First-principles data

Re(0001) with a terrace Cl density of 5.7 per nm², etch step *ReO3 + *Cl → ReO3Cl(g) (the Re is an adatom, and takes Cl from the terrace), surface area of 1.05 nm² per cell by r2SCAN+rVV10 -> r(Re-Cl) at the TS, bond formed 2.39 angstrom, length of the shortest of 3 scissile Re-Cl bonds in the transition-state geometry 3.52 angstrom, Re–Cl separation at the saddle point (longest of 3 bonds broken in the reaction) 4.82 angstrom, ν_imag of the transition state (lower bound) 61 1/cm